Simulation summary

MnGaGe (100) surface (No. 129), slab thickness = 7.9 Å | DFT-r2SCAN (remark: doubtful: it includes the strain energy of another functional's geometry) | surface formation energy: 1.1 J/m^2
CuPt-ordered Ga$_2$AsSb (No. 160) | DFT-PBEsol | formation energy per atom: -0.2 eV atom⁻¹
InBNP (No. 156) | HSE03 | computed E$_g$ (direct): 0.421 eV
Pt$_8$Si$_3$Ge (No. 123) | DFT-PBE | B$_0$: 198 GPa
Na$_2$Li$_2$TeSe (11$\bar{2}$0) surface (No. 160), slab thickness = 4.7 Å | HSE06@PBE | computed electronic band gap: 3.1 eV
HfZrO4 (P21/c), (010) surface, 9.8 Å film | DFT-r2SCAN | E$_{vac}$ − E$_{VBM}$: 8.0 eV
Ba3HfPb2O9 (P4/mmm), neutral O vacancy (site 2 of 4), 30-atom cell | DFT-r2SCAN (remark: doubtful) | DOS within ~0.4 eV of E$_F$: 0.052 states/eV per atom
PtPdSi (F-43m), Cu substituting for Pd, 1 in 8 | DFT-PBE | cell length a: 5.723 Å | ⟨d$_{NN}$⟩ (dopant site, 4-fold coordination): 2.477 Å | volumetric strain based on volume per atom: -0.399 %
HfWN$_2$ (11$\bar{2}$0) surface (No. 187), slab thickness = 5.5 Å | DFT (LDA) (remark: doubtful: it includes the strain energy of another functional's geometry) | surface formation energy: 1.3 J/m^2
tantala (010) surface (No. 65), slab thickness = 19.5 Å | HSE06@PBE | E$_{vac}$ − E$_{VBM}$: 6.8 eV
RuCuAl$_2$ (110) surface (No. 123), slab thickness = 6.4 Å | DFT-PBE (remark: doubtful: it includes the strain energy of another functional's geometry) | surface formation energy: 1.6 J/m^2
zinc-blende BP (F-43m), (110) surface, 9.6 Å film | r2SCAN+D3(BJ) | E$_{vac}$ − E$_{VBM}$: 5.8 eV
Pt2Pd3 (Immm), (110) surface, 9.1 Å film | LDA (VWN) (remark: doubtful: it includes the strain energy of another functional's geometry) | surface formation energy: 2.0 J/m^2
Zr$_2$N (No. 136), Sn at the Zr position, substitution level 1/16 | DFT-PBEsol | substitution energy: 2.7 eV
zirconium nitride (10$\bar{1}$0) surface (No. 194), slab thickness = 8.2 Å | DFT (LDA) | electron work function: 3.6 eV; vs experiment: ZrN (Fm-3m): work function = 3.9 eV
scheelite-type lead molybdate (001) surface, slab thickness = 9.2 Å | RPBE | conduction band minimum below the vacuum level: 4.2 eV
Pt$_5$ZnP (No. 123) | DFT-PBE | cell length a: 3.920 Å | cell parameter along the c axis: 6.990 Å
In$_3$Ga$_3$Al$_2$Sb$_8$ (No. 8) | DFT-PBEsol (remark: doubtful: it includes the strain energy of another functional's geometry) | formation energy referenced to the Amm2 phases of Ga$_3$AlSb$_4$ and In$_3$AlSb$_4$: 7.411 meV atom⁻¹
Pt$_2$GeSi (010) surface (No. 11), slab thickness = 3.7 Å | DFT-PBE | electron work function: 4.9 eV
NbSiC$_2$ (No. 186), neutral C on the Si site, vs. pure elements, 32 atoms/cell | TPSS (remark: doubtful: it includes the strain energy of another functional's geometry) | formation enthalpy: 4.0 eV
SnGe$_7$ (No. 160), Sb at the Ge position (site 6 of 7), substitution level 1/28 | DFT (LDA) (remark: doubtful) | DOS within ~0.4 eV of E$_F$: 0.123 states/eV per atom
InGa$_2$AlSb$_4$ (No. 8) | DFT-PBE | mean Ga–neighbor distance (4 nearest neighbors): 2.703 Å | mean In–neighbor distance (4 nearest neighbors): 2.835 Å
Al$_3$PAs$_2$ (No. 8), neutral As vacancy (site 3 of 4), 36-atom host supercell | PBE+D3 | net μ$_{spin}$ per cell: 0.998 Bohr magnetons | maximum local spin moment: 0.046 Bohr magnetons
ScAl$_5$N$_6$ (No. 12), C at the N position (site 2 of 2), substitution level 1/18 | HSEsol | computed largest energy gap near the Fermi level: 2.746 eV | computed HOMO-LUMO gap: 0.000 eV | maximum local spin moment: 0.279 Bohr magnetons